Calculated properties

Within r2SCAN, La4Au9Al13 (P-6m2) is found to have a reflectivity (450 nm) of 51 %, a reflectivity (550 nm) of 51 %, a reflectivity (633 nm) of 52 % and a reflectivity (650 nm) of 53 %.

Within r2SCAN, monoclinic intermetallic Zr₂CuIn₃ (Cm) is found to have a reflectivity (450 nm) of 47 %, a reflectivity (550 nm) of 45 %, a reflectivity (633 nm) of 47 % and a reflectivity (650 nm) of 47 %.

Within r2SCAN, tetragonal Ti₃PtO (titanium platinum oxide) (I4/mcm) is found to have a reflectivity (450 nm) of 48 %, a reflectivity (550 nm) of 48 %, a reflectivity (633 nm) of 54 % and a reflectivity (650 nm) of 56 %.

Within r2SCAN, Ca2MgAu3Ga4 (P-4m2) is found to have a reflectivity (450 nm) of 49 %, a reflectivity (550 nm) of 67 %, a reflectivity (633 nm) of 65 % and a reflectivity (650 nm) of 65 %.